1. reaction CH3OH* → CH3* + OH* on Ir(111) precovered with 1.9 (MeCp) per nm², supercell area of 1.61 nm²: rev-vdW-DF2 length of the breaking C-O bond in the transition state 2.23 Å, imaginary frequency of the transition state (magnitude, rigid slab) 434 cm^-1, net adsorbate charge at the transition state from Bader analysis -0.30 e, ZPVE correction to the forward barrier height -0.11 eV
2. CH3N(CH3)CH2C(CH3)O* → CH3CCH2N(CH3)CH3* + O* on the Al-terminated Ni2Al3(10-11) surface: rev-vdW-DF2 (remark: the barrier may be far too high, as the path may not begin at the reactant's lowest pose) length of the breaking C-O bond in the transition state 2.06 Å, imaginary frequency of the transition state (magnitude, rigid slab) 347 cm^-1, net adsorbate charge at the transition state from Bader analysis -2.13 e, ZPVE correction to the forward barrier height -0.07 eV